First-principles data

Calculations on the (100) facet of LiBGeO₄ in I4̄, No. 82 (9.1 Å thick) with LDA yield an EA of 4.29 eV.
Calculations on the (112̄0) facet of CuPt-ordered Ga₂PAs (5.9 Å thick) with PBE0@PBE yield an EA of 4.38 eV.
Calculations on the (010) facet of GeSi₂N₄ in P2₁/m, No. 11 (5.9 Å thick) with PBEsol+D3 yield an EA of 4.48 eV.
Calculations on the (11-20) surface of SnSiC2 in P3m1 (5.0 Å film) with PBEsol yield an EA of 4.70 eV.
With HSE06@PBE, we obtain for a nanosheet of Bi₂Sb₂STeSe₄ in Pm, No. 6 (2-layer stack) (remark: doubtful) an EA of 5.15 eV.
Calculations on the (010) facet of InGaAlAs₃ in Imm2, No. 44 (6.2 Å thick) with RPBE yield an EA of 4.57 eV.
With PBE, we obtain for the (110) facet of Y₂Sc₂InN₅ in I4/mmm, No. 139 (7.1 Å thick) an EA of 2.55 eV.
With HSE06@PBE, we obtain for the (112̄0) facet of Cd₂SeTe in P3m1, No. 156 (8.9 Å thick) an EA of 3.80 eV.
With PBE, we obtain for the (010) facet of YTaO₄ in P2₁/c, No. 14 (4.9 Å thick) an EA of 3.28 eV.
With PBEsol, we obtain for a nanosheet of WMoSTe₃ in Pmc2₁, No. 26 (2-layer stack) (remark: doubtful) an EA of 3.68 eV.
With PBE+D3(BJ), we obtain for a nanosheet of Sn₂SeS₃ in P3̄m1, No. 164 (2-layer stack) an EA of 5.25 eV.
Calculations on a nanosheet of Bi₂Te₂Se in R3̄m, No. 166 (layer count 1) with revPBE+D3 yield an EA of 4.37 eV.
With r²SCAN+rVV10, we obtain for a sheet of Mo3SSe4Te in Cm (1 layer) (remark: doubtful) an EA of 4.14 eV.
Calculations on the (110) facet of InN in F4̄3m, No. 216 (10.6 Å thick) with MS2 yield an EA of 4.79 eV. Experimentally, InN (P63mc) has an electron affinity of 5.8 eV (approximate).
With PBE, we obtain for a film, in (001) orientation, of SrS (approx. thickness 12 Å, Pb instead of the outermost Sr) an EA of 3.24 eV.
With PBE+D2, we obtain for the (001) facet of B1 MgO (10.5 Å thick) an EA of 1.57 eV. Experiment gives MgO (Fm-3m) an electron affinity of 1 eV.
With LDA, we obtain for a nanosheet of NbOI₂ in C2, No. 5 (3-layer stack) (remark: doubtful) an EA of 4.59 eV.
Calculations on the (001) surface of galena (PbS) in Fm-3m (8.8 Å film) with revPBE yield an EA of 3.28 eV. In the lab, PbS (Fm-3m) shows an electron affinity of 4.6 eV (300 K).
Calculations on the (010) surface of MgCd2S3 in Imm2 (6.1 Å film) with PBEsol yield an EA of 3.92 eV.
With PBEsol, we obtain for the (010) facet of In₃Ga₂P₄As in Imm2, No. 44 (6.1 Å thick) an EA of 4.90 eV.
Calculations on the (11-20) surface of CsRbH2 in R-3m (11.0 Å film) with HSE06@PBE yield an EA of 0.78 eV.
With PBE, we obtain for the (100) facet of HfGeO₄ in I4̄m2, No. 119 (5.7 Å thick) an EA of 3.72 eV.
With PBEsol, we obtain for the (110) surface of zinc-blende AlP in F-43m (15.5 Å film) an EA of 4.60 eV.
With WC, we obtain for the (101̄0) facet of wurtzite MgTe (16.0 Å thick) an EA of 3.49 eV.
Calculations on the (112̄0) facet of CaGaAl₂As in P3m1, No. 156 (8.5 Å thick) with PBE yield an EA of 3.59 eV.
Calculations on a nanosheet of Pb₅Ge₃Se₈ with vdW-DF-cx (remark: doubtful) yield an EA of 2.99 eV.
Calculations on a sheet of InGaSSe in R3m (1 layer) with rSCAN yield an EA of 4.41 eV.
Calculations on the (010) facet of Ti₂N₂O in Cmc2₁, No. 36 (9.0 Å thick) with PBEsol yield an EA of 2.65 eV.
With HSE06@PBE, we obtain for the (001) facet of α-cristobalite SiO₂ (7.1 Å thick) an EA of 4.19 eV. Experimentally, SiO2 (amorphous) has an electron affinity of 0.9 eV (298 K).
Calculations on the (112̄0) facet of ZnHfO₃ in R3c, No. 161 (5.3 Å thick) with PBE yield an EA of 3.33 eV.
Calculations on a nanosheet of InGaS₂ in R3m, No. 160 (4-layer stack) with HSE06@PBE (remark: doubtful) yield an EA of 4.07 eV.
With HSE06, we obtain for a sheet of TiAsCl (remark: doubtful) an EA of 4.00 eV.